{"formula": "Pd3Te2", "sg": "Cmcm, #63", "case": "(100) surface, 5.8 Å slab", "xc": "PET-OMat-S (machine-learned potential)", "surface energy [J/m²]": 0.45}
{"formula": "KInGe2O6", "sg": "C2/c", "case": "(001) surface, 5.4 Å film", "xc": "HSE06", "surface energy [J/m²]": 0.96}